DD-PBE0 predicts that AgMgCsSe2 (C2/m) has a computed largest energy gap near the Fermi level of 3.512 eV and a computed energy gap between occupied and unoccupied states of 3.512 eV.
r2SCAN+rVV10+SOC gives TaMo5Pt10 (Immm) a computed band gap of 0.00 eV.